Ga3AsSe3 (Cm, no. 8) / r2SCAN+rVV10 / magnetic moment per atom 0.0 μB/atom
GaNi2Ta2 (P4/mbm, no. 127) / r2SCAN / magnetic moment per atom 0.0 μB/atom
chalcopyrite AgGaSe2 (I-42d) / r2SCAN+D4 / magnetic moment per atom 0.0 μB/atom
In2Ir3S2 (R-3m, no. 166) / r2SCAN / magnetic moment per atom 0.0 μB/atom
Ca2CdSb2 (Cmc21) / r2SCAN+rVV10 / magnetic moment per atom 0.0 μB/atom
Cu3YS3 (R-3, no. 148) / PBE / magnetic moment per atom 0.0 μB/atom
VCoTl2Cl6 (Pc, no. 7) / r2SCAN+U+rVV10 / magnetic moment per atom 0.0 μB/atom
ordered Rb0.5Na0.5GaH2 (P21/m, no. 11) / r2SCAN / magnetic moment per atom 0.0 μB/atom
cubic elpasolite HoNaRb2F6 / r2SCAN+rVV10 (remark: 4f moments left out) / magnetic moment per atom 0.0 μB/atom
ZrCeAs4 (P4mm, no. 99) / r2SCAN / magnetic moment per atom 0.0 μB/atom
Mn3Co11Si2 (Pm-3m) / r2SCAN / magnetic moment per atom 1.8 μB/atom
PdAc2Te4 (P4/mmm, no. 123) / r2SCAN+rVV10 / magnetic moment per atom 0.0 μB/atom
AgRhCa2 (Fm-3m, no. 225) / r2SCAN / magnetic moment per atom 0.0 μB/atom
YHTe (P-6m2, no. 187) / PBE / magnetic moment per atom 0.0 μB/atom
Th2Cs2O5 (C2/m, no. 12) / r2SCAN+rVV10 / magnetic moment per atom 0.0 μB/atom
Ba3Tl4O5 (R3m, no. 160) / r2SCAN+rVV10 / magnetic moment per atom 0.0 μB/atom
V2Mg2BaO8 (R-3, no. 148) / r2SCAN+rVV10 / magnetic moment per atom 0.0 μB/atom
CaH3N (Pmmn, no. 59) / r2SCAN / magnetic moment per atom 0.0 μB/atom
AuAgMn (Pnma, no. 62) / r2SCAN / magnetic moment per atom 1.4 μB/atom
Ga2Ca3Ge2 (Immm, no. 71) / r2SCAN / magnetic moment per atom 0.0 μB/atom
CoAsS (cobalt sulfarsenide) (Pca21, no. 29) / r2SCAN / magnetic moment per atom 0.0 μB/atom
Lu2BaF8 (C2/c, no. 15) / PBE0 / magnetic moment per atom 0.0 μB/atom
ZnYCsSe3 (Cmcm, no. 63) / r2SCAN / magnetic moment per atom 0.0 μB/atom
SbAsTe3 (P1) / r2SCAN+rVV10 / magnetic moment per atom 0.0 μB/atom